DFT results

isolated vanadium atom on a free-standing hexagonal BN monolayer with a divacancy, adsorption minimum, periodically repeated 70-atom sheet by HSE06+rVV10 on r²SCAN+rVV10 geometries → highest occupied level relative to vacuum on the atom side -4.88 eV, LUMO level, with the atom-side vacuum level as zero -2.25 eV
CH3CHCH2 adsorbed on N/Ti-terminated TiN(100) by optB88-vdW//rev-vdW-DF2 (remark: the same calculation in rev-vdW-DF2 missed its lab check) → adsorption energy E_ads (negative = bound) -0.62 eV, formation energy referenced to gas-phase CH4 and H2 2.18 eV